DFT results

## alpha-Al2O3 (space group R-3c), Cl on O's site next to Y on Al's site, charge +2, spin 1/2, about C1 symmetry, nucleus: Al with 6 O at 1.84 to 1.96 Å, 1.93 Å from the atom with the most spin
DFT-HSE06 results
remark: the isotropic part lacks core polarization
principal ²⁷Al hyperfine value (smallest in size): -12.7 MHz
principal ²⁷Al hyperfine value (middle in size): -17.5 MHz
principal ²⁷Al hyperfine value (largest in size): -17.7 MHz

## wurtzite AlN (space group P63mc), substitutional C on the N site complexed with substitutional Zr on the Al site, charge +1, spin 1/2, about C3v symmetry, nucleus: Al with 4 N at 1.88 to 1.96 Å, 7.04 Å from the atom with the most spin
DFT-HSE06 results
remark: the isotropic part lacks core polarization
principal ²⁷Al hyperfine value (smallest in size): 0.35 MHz
principal ²⁷Al hyperfine value (middle in size): 0.35 MHz
principal ²⁷Al hyperfine value (largest in size): 1.53 MHz